| compound | space group | system | functional | result |
|---|---|---|---|---|
| beta-Si3N4 | P63/m | interstitial H, charge -1, Cs symmetry | HSE06 at r2SCAN's lattice | ⟨d(H–Si)⟩ over 2 Si neighbors of the defect H 1.593 Å |
| 4H-SiC | P63mc, no. 186 | hydrogen-vacancy pair (H_i–V_C), 4H structure, charge state -1, defect point group C1 | RPBE at r2SCAN's lattice | ⟨d(H–Si)⟩ (defect H, 2 neighbors, 96-site cell) 1.622 Å |
| diamond cubic Si | Fd-3m | interstitial H, charge +1, D3d symmetry | PBEsol at r2SCAN's lattice | H–Si separation averaged over 2 neighbours of the defect's hydrogen atom (64-site supercell, single-k-point sampling) 1.595 Å |